With rVV10, we obtain for an As dopant on a Te site (next to 2 Mo and 1 W) in triclinic ordered W0.25Mo0.75Se1.25Te0.75 [#1] (site fraction 1/6) (remark: doubtful: it relaxed to a cell whose proportions differ from the given one's by over 8%) a ΔE_sub of 0.5 eV.
Calculations on a Tl dopant on an In site (site 2 of 2) in hexagonal Zr3In [#194] (site fraction 1/8) with PET-OMat-S (machine-learned potential) yield a ΔE_sub of 0.6 eV.
Calculations on a neutral Pd-site vacancy (6-fold site) in rhombohedral CaPdNi2 [#166] (36 atoms/cell) with r²SCAN yield an average outward relaxation of the first-neighbor shell around the defect of 0.021 Å and a maximum atomic displacement in the host lattice of 0.052 Å.
With BEEF-vdW, we obtain for cubic Cs2WBr6 [#225] a D(E) averaged from about 0.2 eV below to about 0.2 eV above E_F of 1.413 states/eV per atom.
With rMS-RPBEl, we obtain for In substituting for Zn (site 6 of 7) in MgZn7Se2Te6 [Cm] (1 in 14) (remark: doubtful: it includes the strain energy of another functional's geometry) a ΔE_sub of 1.1 eV.
Calculations on monoclinic ordered ScTe2.5S0.5 [#8] with LDA (remark: doubtful: it includes the strain energy of another functional's geometry) yield an enthalpy of mixing ΔH_mix from the Cmcm end members ScTe3 and ScS3 of 44.36 meV atom⁻¹.
Calculations on the (11-20) facet of rhombohedral Mg3Hf2 [#166] (7.9 Å thin film) with HSE06 (remark: doubtful: it includes the strain energy of another functional's geometry) yield a surface energy of 1.3 J m⁻².
With HSE06, we obtain for the (11-20) surface of In3AlAs4 [P3m1] (6.3 Å film) a surface energy of 0.5 J m⁻².